First-principles data

gaseous PH2Cl⁻, doublet, anion of: chlorophosphine
functional: ωB97X-D3(BJ)
q_Hirshfeld(P): -0.23 e
per-atom H Hirshfeld charge: -0.04 e
q_Hirshfeld(Cl): -0.69 e
Hirshfeld spin density on P: 0.75
spin population (Hirshfeld) of each hydrogen atom: 0.03
Hirshfeld spin density on Cl: 0.20

beta-Ga₂O₃, C_O-V_O complex, charge +1, spin 1/2, on the O site with 3 Ga at a mean 1.91 Å and the O site with 4 Ga at a mean 2.01 Å, about Cs symmetry, nucleus: Ga with 3 O at 1.87 to 1.89 Å and 1 C at 1.94 Å, 1.94 Å from the atom with the most spin
functional: DD-PBE0 on HSE06 geometries
remark: this charge is never the stable one
e²qQ/h for ⁶⁹Ga: -40.9 MHz
Voronoi spin population of the atom: 0.018 electrons

non-crystalline In–Ga–Zn oxide with [In]:[Ga]:[Zn] = 1:1:2, O atom (bonded to 2 In and 1 Zn at 1.85 to 2.09 Å), melt-quench model no. 1, without defects
functional: r²SCAN with semicore states
remark: such values missed their lab check; a learned potential made the glass
C_Q(¹⁷O): 5.37 MHz

transition state for diffusion of H into the Si-terminated tetragonal MoSi2(112) surface, the most weakly bound atom of an adsorbed layer of 9.7 H atoms/nm² (8 per cell), with the others left on the surface, between its most stable site up to 2.15 Å deep and that 2.15 to 4.3 Å deep
functional: rev-vdW-DF2
lower frequency of the two H modes orthogonal to the reaction coordinate in a rigid host: 743 1/cm
vibrational wavenumber of H in the frozen host (upper of two modes normal to the path): 1485 1/cm

gas-phase protolysis Ti(N(CH3)2)4 + CH3OH → Ti(N(CH3)2)3(CH3O) + HN(CH3)2
functional: ωB97X-D3(BJ)
entropy of reaction at 298 K and 1 bar: 27.3 J/(mol K)
vibrational zero-point term in ΔrH: 3.0 kJ/mol

interstitial C at the asymmetric Σ51 (1 4̄ 0)/(1̄0 2̄ 7) GB (48.9°) in bcc Mo, site ranked 37 of 123 by stability with a machine-learned interatomic potential (1 = most stable), 0.81 solute atoms/nm²
functional: LAK + Landauer transport
remark: the same calculation in r2SCAN missed its lab check on pure metals' clean boundaries; the solute changed the boundary's structure
change in specific resistance relative to the clean grain boundary: -0.053 fΩ m²
RA product: 1.01 fΩ m²
1 − T̄ for electrons incident from the (1 4̄ 0) grain (T̄ = mean transmission probability): 55.3 %
1 − T̄ for electrons incident from the (1̄0 2̄ 7) grain (T̄ = mean transmission probability): 53.1 %
Landauer conductance divided by cross-sectional area: 0.5350 ×10¹⁵ S/m²

the reaction CH2C* → CH2* + C* on Ni/Si-terminated NiSi(010) (axes b < a < c)
functional: rev-vdW-DF2
remark: not checked against measurements
reaction energy E_rxn, non-interacting separate adsorbates: 0.29 eV

a-HfO₂ slab with 6.7 surface OH per nm², bis(ethylcyclopentadienyl)ruthenium adsorbed on a full inhibitor layer of acetic acid (bound by AcOH + OH* → C2H3O2* + H2O; 6.7 per nm²), lateral cell area: 1.19 nm²
functional: transition-state theory on HSE06-D3(BJ)//r²SCAN+rVV10
remark: not checked against measurements; one patch of a glass that a learned potential made; with estimated vibrations
kB T² d ln k_des/dT for molecular desorption at 250 °C: 0.66 eV
log10 k_des (k_des in s⁻¹) for desorption of the intact molecule at 150 °C: 10.4
log10 k_des (k_des in s⁻¹) for desorption of the intact molecule at 250 °C: 11.9
log10 k_des (k_des in s⁻¹) for desorption of the intact molecule at 350 °C: 12.9